First-principles data

At the r2SCAN meta-GGA level, Li6InSb (P4/mmm) shows a volume of 18 Å³/atom.